{"formula": "CaYAg3", "sg": "Cmcm", "xc": "DFT-r2SCAN", "width of hyperbolic range [eV]": 0.00, "mean interband ε2 from 800 to 2500 nm": 38}
{"formula": "C8H18BrNO2SZn", "sg": "P-1", "xc": "r2SCAN+rVV10", "electrons per atom (filled shells, C 2p)": 3.1, "band centre from the valence band top (filled shells, C 2p) [eV]": -4.94, "electrons per atom (filled shells, O 2p)": 4.9, "band centre from the valence band top (filled shells, O 2p) [eV]": -3.53, "electrons per atom (filled shells, S 3p)": 2.7, "band centre from the valence band top (filled shells, S 3p) [eV]": -4.80}
{"formula": "FePd6Sn", "sg": "P4/mmm", "case": "119Sn Mössbauer resonance", "xc": "DFT-r2SCAN", "isomer shift against CaSnO3 or SnO2 (Sn) [mm/s]": 1.64, "quadrupole splitting (Sn) [mm/s]": 0.02}
{"formula": "La2RuIr3Si4", "sg": "P-4m2", "case": "99Ru Mössbauer resonance", "xc": "DFT-r2SCAN", "isomer shift against Ru metal (Ru) [mm/s]": -0.33, "quadrupole coupling (Ru) [mm/s]": 0.08, "field gradient Vzz (Ru) [×10²¹ V/m²]": 1.10, "field gradient's asymmetry (Ru)": 0.00}